First-principles data

r2SCAN+rVV10 run on In₂SbTe₂ in P3̄m1, #164 finished: mass per unit volume = 6.66 g/cm3, decomposition energy (negative if stable) = 176 meV per atom, cohesive energy per atom = 2.79 eV atom⁻¹, DOS at EF = 0.51 per eV per atom
r2SCAN+rVV10 run on Be2(BO3)(NO3) in P1 finished: average volume per atom = 10.6 Å3/atom